First-principles data

GaAl2N3 (P3m1), Sn substituting for Ga, 1 in 4; PBEsol; ΔE_sub: 3.30 eV
monoclinic MgZn2O3 (Cm, #8), La at the Mg position (La_Mg), site fraction 1/6; PET-OMat-S (machine-learned potential); ΔE_sub: -0.46 eV
AlTaO4 (Cmmm), Zn substituting for Al, 1 in 4; PBE (remark: doubtful: it includes the strain energy of another functional's geometry); ΔE_sub: 5.42 eV
trigonal TaSn2Se6 (P-3m1, #164), Bi at the Sn position (Bi_Sn), site fraction 1/8; PET-MAD-S 1.6 (machine-learned potential) (remark: doubtful: it includes the strain energy of another functional's geometry); ΔE_sub: 0.99 eV